DFT results

r2SCAN run on hexagonal ScNi2Sb (10-10) [P6_3/mmc], 7.2 Å thick film finished: near-Fermi-level density of states (DOS, window half-width ≈ 0.2 eV) = 0.649 states/eV per atom
PBEsol run on HfZrTi2S8, tin-for-titanium substitution (Sn_Ti) in a sheet, on 1 of 6 sublattice sites finished: substitutional energy = 3.2 eV
WC run on monoclinic MgAg3ZnGa (100) [P2_1/m], 14.8 Å thick film finished: work function Φ = 3.9 eV
HSE06 run on orthorhombic TaPt2Pd (001) [Pmmn], 14.5 Å thick film (remark: doubtful: it includes the strain energy of another functional's geometry) finished: surface energy σ = 2.0 J/m2
HSEsol+SOC run on Mg2Zn3Se4Te [R3m], (11-20) surface, 6.2 Å film finished: theoretical electronic band gap = 2.9 eV
rev-vdW-DF2 run on tetragonal Mg2ZnN2 (110) [I4/mmm], 13.3 Å thick film finished: VBM depth below vacuum = 4.6 eV
r2SCAN run on pyrite IrO2 (remark: doubtful: the average over energy may be far from the value at the Fermi level itself, and can even change the other way) finished: near-Fermi-level density of states (DOS, window half-width ≈ 0.4 eV) = 0.624 states/eV per atom
PBEsol run on Pd2SnP [Pnma], As substituting for P, 1 in 8 finished: substitutional energy = 0.2 eV
PET-OMat-S (machine-learned potential) run on hexagonal CoGa2Al6 [P-62m] finished: lowest ω_opt(Γ) (< 0 if imaginary) = 90.62 cm⁻¹
HSE06+D3(BJ) run on rhombohedral Ta4MoSSe9 [R3m], neutral antisite sulfur on the selenium sublattice (S_Se) (site 2 of 9), 45 atoms per supercell finished: near-Fermi-level density of states (DOS, window half-width ≈ 0.4 eV) = 0.445 states/eV per atom
PBEsol run on Hf3Mn2Ir [P4/mmm], Mo substituting for Hf (next to 6 Hf and 8 Mn), 16.7% Mo finished: near-Fermi-level density of states (DOS, window half-width ≈ 0.4 eV) = 0.519 states/eV per atom, total spin moment per cell = 0.000 μ_B, maximum spin magnetic moment on a single atom = 0.000 μ_B
HSE06 run on LaYOs4 [F-43m], Zr substituting for Y, 1 in 4 finished: substitutional energy = 0.0 eV
SOGGA run on trigonal RhCo3Pt2 (10-10) [P-3m1], 4.6 Å thick film finished: work function Φ = 5.0 eV
r2SCAN+D4 run on wurtzite BP [P63mc], (10-10) surface, 11.0 Å film finished: VBM depth below vacuum = 5.2 eV
HSE06 run on triclinic InGaB2As4 (010) [P1], 3.7 Å thick film finished: VBM depth below vacuum = 5.6 eV
LDA run on Mg3BN3 [P4/mmm], Re substituting for Mg (4-fold site), 1 in 24 (remark: doubtful: the moment doesn't fit the electron count, so bands are partly filled on this k-mesh) finished: total spin moment per cell = 1.222 μ_B, maximum spin magnetic moment on a single atom = 0.800 μ_B
r2SCAN run on La6IrCo [R-3] finished: formation energy from the elements = -0.2 eV/atom
r2SCAN+D3(BJ) run on KInIBr2 [P1] finished: theoretical electronic band gap = 1.0 eV
r2SCAN run on tetragonal Hf5VRu4 [P4/mmm] (remark: not the ground state; doubtful) finished: near-Fermi-level density of states (DOS, window half-width ≈ 0.2 eV) = 0.570 states/eV per atom
PET-OMat-S (machine-learned potential) run on Ag2Sn [I4/mmm], (100) surface, 5.5 Å film finished: surface energy σ = 0.6 J/m2
HSE06 run on Ba2CdSe2F2 [P-4m2], neutral Se vacancy, 28-atom cell finished: theoretical largest gap near EF = 1.356 eV, theoretical ε(lowest unoccupied) − ε(highest occupied) = 1.356 eV
PBEsol run on monoclinic ScBiSe3 (100) [P2_1/m], 13.0 Å thick film finished: electron affinity χ = 5.2 eV
r2SCAN run on orthorhombic SrCaGa4O8 [Imm2], neutral interstitial oxygen (O_i), relative to the pure elements, supercell of 28 atoms finished: E_f = 1.2 eV
r2SCAN run on PtAg [R-3m], (10-11) surface, 4.8 Å film finished: avg. NN distance rNN = 2.689 Å, geometric slab thickness excluding atomic radii = 3.300 Å, min. internuclear distance = 2.644 Å